Computed values

According to HSE06-D3(BJ)//r2SCAN+rVV10 with a ωB97M-V cluster correction, the reaction O-Sc(C5H5)2* + H2O → O-Sc(C5H5)(OH)* + CpH (co-reactant's ligand exchange; following O-H* + ScCp3 → O-Sc(C5H5)2* + CpH; the grafted Sc is bonded to one O and one OH of the surface) on α-cristobalite SiO2(101) slab with 4.9 single Si–OH groups per square nanometer of surface (A_cell = 1.63 nm²) (remark: r2SCAN+rVV10 missed its lab check on barriers; the path ends above the lowest product, and the step's own rise may be far lower) has an overall barrier (largest rise from any state to a later one, desorption included) of 1.44 eV.